{"compound": "Al2CS", "space_group": "P3m1, no. 156", "method": "MACE-MPA-0 (machine-learned potential)", "G_H [GPa]": 55.71, "Young's modulus E in the Hill approximation [GPa]": 142.3, "stiffness matrix element C11 [GPa]": 234.5, "stiffness matrix element C12 [GPa]": 96.00, "stiffness matrix element C13 [GPa]": 33.06, "stiffness matrix element C33 [GPa]": 185.6}